First-principles data

formula, symmetry, system, method, Sn isomer shift δ (vs. CaSnO3 or SnO2) [mm/s], QS(Sn) [mm/s], V_zz at the Sn nucleus [×10²¹ V/m²], (V_xx − V_yy)/V_zz at the Sn site
CoInSn, F-43m, 119Sn Mössbauer spectrum, r2SCAN, 1.75, -0.06, 0.72, 0.43
Ti3Pd6Sn, P-1, 119Sn Mössbauer spectrum, r2SCAN, 1.56, 0.92, -10.2, 0.77